Simulation summary

1. bare TiN (100) substrate, C atom (bonded to 3 H and N; one of 2 alike) of intact adsorbed HNMe2, surface coverage 0.86 nm⁻²: PBEsol ΔSCF on r2SCAN+rVV10 geometries (remark: its lab check passed, but had no case like this; the hole is probably overscreened in this small cell) BE(C 1s) relative to the Fermi edge with single-line experimental calibration 286.97 eV
2. gaseous ZnCl(NEt2)⁺, doublet, cation of: chloro(diethylamido)zinc: ωB97X-D3(BJ) d(Zn–Cl) 2.053 Å, d(Zn–N) 1.916 Å, ∠Cl–Zn–N 180 degrees
3. dissociative electron attachment to gas-phase NiOI yielding NiI⁻ + O: r2SCAN-D4//ωB97X-D3(BJ) (remark: not checked against measurements; a ground state's spin is unsure) thermodynamic threshold energy at 0 K 2.39 eV
4. monoclinic gallium oxide, N incorporated on the O sublattice, threefold (two tetrahedral Ga neighbors) O site, neutral, 1 unpaired electron, 1e20 defects/cm³, 300 K, relaxation-time approximation: PBEsol (partly with r2SCAN force constants) + T-matrix and Boltzmann transport (remark: the same calculation in r2SCAN missed its lab check; leaves out scattering by the defect's spin or reorientation) ν at 50% cumulative κL 2.2 THz, cutoff phonon mean free path for 50% accumulation of κ_lat 76 nm
5. α-cristobalite SiO2 (101) with silanol number αOH = 4.9 nm⁻² (single silanols), O atom (in a molecule with no bond to the surface; bonded to H and S; donating an H bond to O) of intact adsorbed MeSO3H, surface coverage 0.61 nm⁻²: r2SCAN+rVV10 length of the O–H bond 1.00 Å, length of the O–S bond 1.56 Å, donated H-bond length (H···O) 1.61 Å, height relative to the topmost heavy atom of the surface before adsorption 2.3 Å
6. Mg substituting for one Si atom at a depth of 4.2 Å in Si-terminated TaSi2(10-12): rev-vdW-DF2 (remark: this method missed its lab check on pure metals) ΔE_sub (Mg from Mg(s), Si to Si(s)) 1.52 eV
7. Al5W (space group P6322), native W interstitial: r²SCAN (remark: not checked against measurements; its lowest form is W on Al's site plus Al interstitial; may depend on the cell's size) effective E_f of the defect in stoichiometric material at 300 °C 6.25 eV, binding energy Eb (isolated defects minus complex) for W on Al's site and Al interstitial 0.25 eV
8. diamond-structure Ge (Fd-3m) in which Sb replaces 1.85% of the atoms (N_Sb = 8.1×10²⁰ cm⁻³), periodic charge-neutral doping, pristine r2SCAN lattice constants, SOC not included, using the L-valley conduction band edge: r²SCAN (remark: not checked against measurements) rms electron–impurity matrix element times supercell volume at momentum transfer 0.64 Å⁻¹, 0.25 eV from the band edge 16 eV Å³
9. HfF4(100), reaction Hf(CH3)3* + F* → Hf vacancy + HfF(CH3)3(g) at a top Hf atom (originally bonded to 6 F), 1.52 nm^2 surface supercell: ωB97M-V//r2SCAN+rVV10 (remark: not checked against measurements) desorption energy of the volatile etch product 2.85 eV
10. process InCl(OH2)(g) + e⁻ → In(OH2)(g) + Cl⁺(g) + 2e⁻: B2GP-PLYP-D3(BJ)//ωB97X-D3(BJ) (remark: not checked against measurements) thermodynamic threshold energy at 0 K 17.51 eV
11. the reaction Al(CH3CH(CH2)CH3)* + H* → Al* + CH3CH(CH3)CH3* on Al-terminated Al3Ti(110): optB88-vdW//rev-vdW-DF2 (remark: the same calculation in rev-vdW-DF2 missed its lab check) E_act vs. separately adsorbed reactants 1.79 eV
12. bare (110) face of molybdenum, phenol adsorbed, simulation cell cross-section 1.12 nm²: RPBE//r2SCAN+rVV10 (remark: not checked against measurements) non-dissociative adsorption energy (negative if bound) -0.88 eV
13. Ru(0001) (clean surface), ordered monolayer of the alcohol C4H10O (R-OH → RO* + ½ H2, R = butyl), 5.29 molecules/nm², 1 per cell: rev-vdW-DF2 (remark: this kind of calculation missed its lab check) molecular layer thickness, taken as the vertical distance from the uncoated surface's top atom to the layer's top atom, H not counted 6.1 Å
14. amorphous hydrogenated silicon carbonitride (a-SiCN:H) containing 39 at.% hydrogen (Si36N22C28H54 model), reaction Si-H + HCl → Si-Cl + H2 of one molecule with one Si-H bond, at one 1.5 Å bond picked for a low product, with the attacked Si bonded to 1 H, 1 N and 2 C, and the leaving H to 1 Si: transition-state theory on r2SCAN+rVV10 (remark: not checked against measurements; the glass is a bond-switching model; no tunnelling or back reaction) log10 prefactor (s⁻¹, incl. ZPE term, 900 °C) 11.5
15. vanadium trialuminide (space group I4/mmm), (001) facet, D022 structure, 16.5 Å slab, relaxed in the 1×1 cell, cut between atomic planes 2.06 Å apart, with Al outermost on one side and V and Al on the other, on the side cut with Al outermost, for the V atom 2.00 Å below the outermost atom: r²SCAN (remark: r2SCAN probably overstates the clean faces' magnetism) outward relaxation relative to the bulk-terminated position 0.03 Å, lateral displacement relative to the bulk-terminated position 0.00 Å, Bader charge -0.02 e, nearest V–Al separation 2.646 Å, local magnetic moment 0.17 μB
16. amorphous Al2O3 with 7.2 OH per nm², PH3 adsorbed, 1.11 nm² cell: r2SCAN+rVV10 (remark: includes a surface proton's move; one patch of a glass that a learned potential made; the slab has a lower form) closest approach of the molecule's P to any surface Al atom 2.64 Å, net Bader charge of the adsorbed molecule 0.04 e